Calculated properties

Compound; Space group; Case; Theory; Remark; Result
monoclinic HfO2; -; interstitial nitrogen paired with interstitial hydrogen, energetically preferred configuration in each charge state; HSE; "the pair may not be bound; the supercell may bias an open shell's anisotropy; not checked against measurements"; "lowest principal value of the elastic dipole (positive if it expands the crystal) (charge +3, Fermi level at the valence band top) 4.6 eV; middle principal value of the elastic dipole (positive if it expands the crystal) (charge +3, Fermi level at the valence band top) 13.6 eV; highest principal value of the elastic dipole (positive if it expands the crystal) (charge +3, Fermi level at the valence band top) 16.7 eV"
clean W(100); -; one impact of a neutral 25 eV He atom, 0° off-normal, 0 K slab, initial line of flight 1.36 Å from W in the top layer and 1.23 Å from W at z = 1.5 Å, depth z positive into the slab from the outermost host atom; r²SCAN molecular dynamics; "the slab is thin for this impact; one trajectory, not a mean"; "depth of the projectile (at 0.4 fs) -3.22 Å; depth of the projectile (at 2.2 fs) -2.57 Å; depth of the projectile (at 4.1 fs) -1.92 Å; depth of the projectile (at 6 fs) -1.27 Å; depth of the projectile (at 8 fs) -0.62 Å; depth of the projectile (at 10 fs) 0.01 Å"
one Ni adatom at the A step of Ru(0001), the step with a square microfacet; -; -; RPBE; -; energy at the step's foot relative to the terrace -0.806 eV
w-AlN; -; interstitial hydrogen paired with substitutional zinc on the aluminum site, energetically preferred configuration in each charge state; HSE; not checked against measurements; "lowest principal value of the elastic dipole (positive if it expands the crystal) (charge 0) 9.6 eV; middle principal value of the elastic dipole (positive if it expands the crystal) (charge 0) 9.6 eV; highest principal value of the elastic dipole (positive if it expands the crystal) (charge 0) 13.4 eV"
CaPdAl; No. 57; r2SCAN-optimized geometry with lattice parameters c < a < b; r²SCAN; -; ballistic conductance per area (across the (111) plane) 0.343 ×10¹⁵ S/m²
TaCl5_ad + H_ad → TaCl4_ad + HCl_ad on TaN(10-11) (ε phase, N-terminated); -; -; optB88-vdW//rev-vdW-DF2; "the same calculation in rev-vdW-DF2 missed its lab check; a much lower path may exist; probably too high; only an estimate, as no saddle converged; a reactant or product has no intact minimum"; activation barrier from the separately adsorbed reactants 2.32 eV
TaH* + * → Ta* + H* on Si-terminated TaSi2(10-12), with * a surface site; -; -; rev-vdW-DF2; "this method missed its lab check; the surface itself rearranges"; activation barrier from the adsorbed reactant 0.52 eV
single F atom inserted into amorphous Ta2N; -; not ZPE-corrected, lowest-energy site of one cell, surrounding Ta atoms at 2.15, 2.19 and 2.26 Å; PBEsol on rescaled r²SCAN geometries; "not checked against measurements; a learned potential made the glass"; solution energy at the most stable site (per atom, from F2 gas) -3.19 eV